Computed values

| crystal | symmetry | case | method | remark | result |
|---|---|---|---|---|---|
| Fr₂Ag₂TiTe₄ | #21 | - | DFT-PBEsol | doubtful | static permittivity 10.2 |
| BaCaNi₂Si₂ | #99 | - | DFT-PBEsol | - | volume 21.9 Å³ per atom |
| Sn2Si3Se6 | C2 | - | HSE03 | - | density of states within about 0.4 eV of the Fermi level 0.216 states/eV per atom |
| MgZn₃S₂Te₂ | #5 | +1.6% uniaxial deformation along [100] | GLLB-SC | - | computed band gap 2.80 eV |
| CMo₂ | #164 | (10-10) biaxial strain, ε = +0.75% | DFT-PBEsol | - | density of states within about 0.2 eV of the Fermi level 0.483 states/eV per atom; mean Fermi velocity 6.283 10⁵ m/s; energy relative to the unstrained cell 2.360 meV/atom; mean in-plane stress, positive in tension 4.163 GPa |
| Li₂TeIBr₅ | #8 | -2% uniaxial deformation along [100] | HSE06+D3 | - | lowest optical phonon at the zone centre (negative if imaginary) 54.18 cm⁻¹ |
| AgTlI4 | I-4 | at 3 GPa | EV93 | doubtful | mean electronic relative permittivity 6.526; long-wavelength refractive index (mean over directions) 2.555 |
| Ca2MgN2 | Cc | - | DFT-HSE06 | - | computed band gap 1.86 eV |
| γ-TiCu | #129 | [100]–[001] shear strain: +1.5% | EAM (force field) | without LO-TO splitting | top optical phonon 270 cm⁻¹ |
| TlAu₂Sb | #6 | - | DFT-PBEsol | - | energy of formation -0.03 eV per atom |
| V₄FeW₃ | #229 | - | DFT-PBEsol | - | bulk modulus 261 GPa |
| Sr₂Au₂ZnSi₅ | #38 | - | DFT-r2SCAN | - | density of states within about 0.4 eV of the Fermi level 0.322 states/eV per atom; shear modulus (Hill average) 37.22 GPa; Young's modulus (Hill average) 96.60 GPa; highest zone-centre vibration of the computed cell 351.0 cm⁻¹; Poisson's ratio (Hill average) 0.298; longitudinal speed of sound in a polycrystal 4.450 km/s |
| Si₂GeP₄ | #74 | - | DFT-HSE06 | - | computed band gap 0.00 eV |
| Tl₂HSBr | #11 | +1% uniaxial deformation along [100] | DFT-PBEsol | - | computed smallest direct gap 1.612 eV |
| Ti₃Cu₂Pd | #123 | lattice fixed to that of Ti₃Ir₂Pd | DFT-HSE06 | - | computed band gap 0.00 eV |
| Sn₂S₅ | #12 | - | r2SCAN+SOC | - | computed smallest direct gap 1.273 eV |
| CsHgInBr₆ | #149 | - | DFT (LDA) | without LO-TO splitting | top optical phonon 192 cm⁻¹ |
| Mg₂AlNbO₆ | #225 | - | DD-RSH-CAM | - | median energy of the optical transitions 10.36 eV |
| Cd2Mg4S3Se3 | P3m1 | - | DFT-r2SCAN | - | mean electron mass 0.21 electron masses |
| NaIrTe₂ | #194 | (0001) biaxial strain, ε = -1.5% | DFT (LDA) | - | energy relative to the unstrained cell 4.417 meV/atom; mean in-plane stress, positive in tension -1.912 GPa |
| KHI2 | I4/mcm | - | r2SCAN+D4 | without LO-TO splitting | top optical phonon 765 cm⁻¹ |
| TaNb₅ | #65 | - | DFT-PBEsol | - | lowest optical phonon at the zone centre (negative if imaginary) 120.4 cm⁻¹; electron-phonon coupling constant λ 1.253; electrons' mean free path at 300 K 2.570 nm |
| Ag₂CdHfS₂Te₂ | #42 | - | PET-OMat-S (machine-learned potential) | - | volume 29.3 Å³ per atom |
| Au₂PdSn | #119 | - | DFT-HSE06 | - | computed band gap 0.00 eV |